First-principles data

W substituting for Ni at the NiGe(101)/Ge(111) interface, 1.79×10¹⁴ per cm²
functional: r2SCAN meta-GGA
remark: an idealized interface; this method failed its lab check
relative energy when substituting for Ge in the bulk-like region of Ge (main interface site = 0): 2.70 eV
solute energy relative to the main interface site (substituted for Ni, second atomic layer on the NiGe side): 0.00 eV
substitutional impurity energy on the nickel site in the bulk region of NiGe, referenced to the principal interface site: 0.61 eV

N substituting for Ge or Si at the interface between Si0.5Ge0.5 and the Ge(001) substrate, 1.55×10¹⁴ per cm²
functional: r2SCAN meta-GGA
remark: another sort of site lies lower; the alloy is an ordered stand-in
relative energy when substituting for Ge in the bulk-like region of Ge (main interface site = 0): 0.50 eV
energy for Ge-site substitution in the sixth atomic plane of Ge with respect to the main interfacial site: 0.50 eV
ΔE (substituting for Ge in Ge atomic layer 3, relative to the main interface site): 0.49 eV
total energy with the impurity replacing Ge in the first atomic layer of Ge minus that with it at the main interface site: 0.30 eV
E(interstitial at interface) − E(main interface site): -1.02 eV
solute energy relative to the main interface site (substituted for Si, second atomic layer on the Si0.5Ge0.5 side): 0.00 eV

magnesium sitting on aluminum or gallium sites where the AlAs layer meets the underlying GaAs(001), 1.56×10¹⁴ per cm²
functional: r2SCAN meta-GGA
substitutional impurity energy on the gallium site in the bulk region of GaAs, referenced to the principal interface site: -0.03 eV
ΔE vs. main interface site (Ga site, GaAs atomic layer 8): -0.02 eV
energy on the Ga site in the fourth atomic layer of GaAs relative to the main interface site: 0.02 eV
solute energy relative to the main interface site (substituted for Ga, second atomic layer on the GaAs side): 0.01 eV
impurity energy on the Al sublattice in the first atomic plane of AlAs, referenced to the principal interfacial site: 0.00 eV
substitutional impurity energy on the aluminum site in the bulk region of AlAs, referenced to the principal interface site: 0.08 eV

nitrogen replacing carbon at the interface of TiC(111) with 4H-SiC(0001), 3.05×10¹⁴ per cm²
functional: HSE06 hybrid DFT
remark: a lone dopant may differ; an idealized interface; the same calculation in r2SCAN failed its lab check on Si and Ge
substitutional site energy on the C site in the interior of 4H-SiC, relative to the main interface site: 2.22 eV
substitutional site energy on the C site in the fourth atomic layer of 4H-SiC, relative to the main interface site: 1.60 eV
solute energy relative to the main interface site (substituted for C, second atomic layer on the TiC side): 0.00 eV
substitutional impurity energy on the carbon site in the bulk region of TiC, referenced to the principal interface site: -0.25 eV

tungsten replacing titanium at the interface of TiC(111) with 4H-SiC(000-1), 3.05×10¹⁴ per cm²
functional: r2SCAN meta-GGA
remark: an idealized interface; this method failed its lab check on Si and Ge
energy relative to the main interface site (Ti site, third atomic layer of TiC): 0.00 eV
substitutional impurity energy on the titanium site in the bulk region of TiC, referenced to the principal interface site: -0.27 eV

Al in place of Ge or Si at the interface of Ge on Si0.25Ge0.75(001), 1.59×10¹⁴ per cm²
functional: r2SCAN meta-GGA
remark: the alloy is an ordered stand-in
substitutional impurity energy on the germanium site in the bulk region of Si0.25Ge0.75, referenced to the principal interface site: 0.14 eV
substitutional impurity energy on the silicon site in the bulk region of Si0.25Ge0.75, referenced to the principal interface site: 0.13 eV
substitutional impurity energy on the silicon site in the sixth atomic plane of Si0.25Ge0.75, referenced to the principal interface site: 0.13 eV
energy relative to the main interface site (Ge site, third atomic layer of Si0.25Ge0.75): 0.12 eV
solute energy relative to the main interface site (substituted for Ge, second atomic layer on the Si0.25Ge0.75 side): 0.11 eV
impurity energy on the Ge sublattice in the first atomic plane of Si0.25Ge0.75, referenced to the principal interfacial site: 0.09 eV

MoSi2(110)/Si(001) interface with interstitial H, 1.12×10¹⁴ per cm²
functional: HSE06 hybrid DFT
remark: an idealized interface; the same calculation in r2SCAN failed its lab check
interstitial site energy in the bulk-like region of Si, referenced to the main interfacial site: 1.85 eV
impurity energy on the Si sublattice in the first atomic plane of MoSi2, referenced to the principal interfacial site: 0.16 eV
E(interstitial at interface) − E(main interface site): 0.00 eV
energy of an interstitial in bulk MoSi2 relative to the main interface site: 1.29 eV

C in place of Ge at the interface of NiGe(212) on Ge(001), 1.55×10¹⁴ per cm²
functional: HSE06 hybrid DFT
remark: another sort of site lies lower; the contact is strongly strained; this method puts another site lower; a lone dopant may differ; an idealized interface; the same calculation in r2SCAN failed its lab check
relative energy when substituting for Ge in the bulk-like region of Ge (main interface site = 0): 0.12 eV
ΔE (substituting for Ge in Ge atomic layer 3, relative to the main interface site): -0.18 eV
solute energy relative to the main interface site (substituted for Ge, second atomic layer on the NiGe side): 0.00 eV
substitutional impurity energy on the germanium site in the bulk region of NiGe, referenced to the principal interface site: 0.94 eV

indium replacing germanium at the interface between NiGe(001) and Ge(001), 1.03×10¹⁴ per cm²
functional: r2SCAN meta-GGA
remark: the contact is strongly strained; an idealized interface; this method failed its lab check
substitutional impurity energy on the germanium site in the bulk region of NiGe, referenced to the principal interface site: 0.54 eV

substitutional O on the P site at the In0.5Al0.5P/In0.5Ga0.5P(001) interface, 1.55×10¹⁴ per cm²
functional: r2SCAN meta-GGA
substitutional impurity energy on the phosphorus site in the bulk region of In0.5Ga0.5P, referenced to the principal interface site: 0.89 eV
energy at the P site in the seventh atomic layer of In0.5Ga0.5P relative to the main interface site: 0.91 eV
energy relative to the main interface site (P site, third atomic layer of In0.5Ga0.5P): 0.91 eV
impurity energy on the P sublattice in the first atomic plane of In0.5Ga0.5P, referenced to the principal interfacial site: 0.40 eV
solute energy relative to the main interface site (substituted for P, second atomic layer on the In0.5Al0.5P side): 0.00 eV
substitutional impurity energy on the phosphorus site in the bulk region of In0.5Al0.5P, referenced to the principal interface site: 0.01 eV

S in place of P at the interface of In0.5Al0.5P on In0.5Ga0.5P(001), 1.55×10¹⁴ per cm²
functional: HSE06 hybrid DFT
substitutional impurity energy on the phosphorus site in the bulk region of In0.5Ga0.5P, referenced to the principal interface site: 0.01 eV
impurity energy on the P sublattice in the first atomic plane of In0.5Ga0.5P, referenced to the principal interfacial site: 0.02 eV
solute energy relative to the main interface site (substituted for P, second atomic layer on the In0.5Al0.5P side): 0.00 eV
substitutional impurity energy on the phosphorus site in the bulk region of In0.5Al0.5P, referenced to the principal interface site: 0.00 eV

phosphorus replacing silicon at the interface between PtSi(001) and Si(001), 0.84×10¹⁴ per cm²
functional: r2SCAN meta-GGA
remark: an idealized interface; this method failed its lab check
relative energy when substituting for Si in the bulk-like region of Si (main interface site = 0): 0.91 eV
energy at the substitutional site in the seventh Si atomic layer relative to the main interface site: 0.68 eV
ΔE (substituting for Si in Si atomic layer 3, relative to the main interface site): 0.20 eV
site energy when replacing a host atom in the second silicon atomic layer, with the main interface site taken as zero: 0.08 eV
total energy with the impurity replacing Si in the first atomic layer of Si minus that with it at the main interface site: 0.00 eV
substitutional impurity energy on the silicon site in the bulk region of PtSi, referenced to the principal interface site: 1.82 eV